Computed values

compound & symmetry & case & method & remark & result \\
\hline
TiVC2 & P63/mmc & (11-20) surface, 7.4 Å film & DFT (r2SCAN) & - & avg. NN distance r$_{NN}$ 1.938 Å; vertical distance between the film's topmost and bottommost nuclei 6.124 Å; smallest interatomic separation 1.524 Å \\
Tl2Te3 & C2/m & Br substituting for Te (4-fold site), 1 in 18 & vdW-DF2 & doubtful & ΔE$_{sub}$ -0.98 eV \\
Sc2Co3Al & R-3m & Cd substituting for Al, 1 in 4 & BLYP & - & density of states within about 0.4 eV of the Fermi energy 1.201 states/eV per atom; spin polarization near E$_F$ -41.15 %; total magnetization of the cell 11.49 Bohr magnetons; maximum site-projected spin moment 1.157 Bohr magnetons \\
Mn-Sn-Pb compound MnSnPb & Ima2 & - & MACE-MPA-0 (machine-learned potential) & - & polycrystalline transverse sound velocity 1.569 km/s; elastic-constant Debye temperature T$_D$ 184.2 K \\
Cu-Ag compound Cu$_2$Ag$_3$ & C2/m & - & EAM (force field) & doubtful: it relaxed to a cell whose proportions differ from the given one's by over 8% & volume per atom 15.4 A^3/atom \\
La-Pt-Cu compound LaPtCu$_4$ & F$\bar{4}$3m & gallium-for-platinum substitution, 1 in 4 & hybrid DFT (HSE06) & - & density of states within about 0.4 eV of the Fermi energy 0.350 states/eV per atom \\
Sr2Pd4As3 & I-4m2 & In substituting for Pd (3-fold site), 1 in 20 & DFT (r2SCAN) & - & lattice parameter a 4.348 Å; c-axis lattice parameter 20.02 Å; average bond length at the dopant site (3 nearest neighbors) 2.715 Å; relative change in volume per atom 0.971 % \\
neptunium sulfide (NpS$_2$) & P4/nmm & (001) slab, 22.4 Å film & hybrid DFT (HSE06) & doubtful: it includes the strain energy of another functional's geometry & surface formation energy 0.13 J/m2 \\
calcium gallium phosphide (Ca$_3$Ga$_2$P$_4$) & C2/c & - & hybrid DFT (HSE06) & - & formation energy -0.97 eV per atom \\
manganese aluminum silicide (MnAl$_6$Si$_2$) & P$\bar{6}$2m & (10$\bar{1}$0) slab, 5.9 Å film & DFT (r2SCAN) & - & magnetic moment 0.19 Bohr magnetons per atom \\
magnesium cadmium mercury telluride (Mg$_3$Cd$_2$HgTe$_6$) & Cm & neutral cadmium-site vacancy (site 1 of 2), 36-atom cell, from the pure elements & hybrid DFT (HSE06) & doubtful: it includes the strain energy of another functional's geometry & formation energy E$_f$ 3.73 eV \\
Ca$_2$GeP$_2$ & Cmc2$_1$ & (100) slab, 3.8 Å film & DFT (r2SCAN) & - & electron affinity 1.70 eV \\
strontium palladium zinc germanide (SrPdZnGe$_2$) & I$\bar{4}$m2 & neutral strontium self-interstitial, 25-atom cell & DFT (r2SCAN) & - & largest displacement of a host atom 2.874 Å \\
Zr-Co-Zn compound ZrCoZn & P$\bar{6}$2m & - & hybrid DFT (HSE06) & doubtful: it relaxed to a cell whose proportions differ from the given one's by over 8% & calculated band gap 0.00 eV \\
calcium rhodium germanide (CaRhGe$_2$) & C2/m & ruthenium-for-rhodium substitution, 1 in 8 & r²SCAN+D3(BJ)-ATM+SOC & doubtful: it includes the strain energy of another functional's geometry & ΔE$_{sub}$ 0.98 eV \\
sodium lithium bismuth bromide (NaLi$_2$BiBr$_6$) & R3 & neutral bismuth self-interstitial, 40-atom cell & hybrid DFT (HSE06) & - & calculated largest gap near E$_F$ 2.666 eV; calculated energy of the lowest unoccupied state relative to the highest occupied state 0.000 eV \\
Zr-V-Mo compound ZrV$_4$Mo & F$\bar{4}$3m & neutral zirconium-site vacancy, 24-atom cell, from the pure elements & vdW-DF3-opt2 & doubtful: it includes the strain energy of another functional's geometry & formation energy E$_f$ 5.30 eV \\
Pt-Cu compound Pt$_4$Cu & I4/m & (101) slab, 9.8 Å film & DFT (PBEsol) & - & work function Φ 5.26 eV \\
Pt$_2$Ni$_3$GeSi$_3$ & Amm2 & - & DFT (PBEsol) & - & volume per atom 12.9 A^3/atom \\
YTaIr2Sb2 & Pmn21 & (110) surface, 12.0 Å film & hybrid DFT (HSE06) & - & electron affinity 3.50 eV \\
Zn2GeSiP4 & I-4 & B substituting for Si, 1 in 4 & DFT-LDA & doubtful: it includes the strain energy of another functional's geometry & ΔE$_{sub}$ 1.13 eV \\
Nb2AgAuIn2 & Amm2 & - & hybrid DFT (HSE06) & - & volume per atom 18.8 A^3/atom \\
beryllium sodium tin selenide (BeNa$_2$SnSe$_4$) & I$\bar{4}$2m & - & DFT (PBEsol) & - & formation energy -0.68 eV per atom \\
Rb3CrH6 & Fm-3m & - & PBEsol+DMFT & - & largest long-lived d-shell local moment in the paramagnetic state 3.310 Bohr magnetons; largest equal-time local magnetic moment of any d shell 3.486 Bohr magnetons \\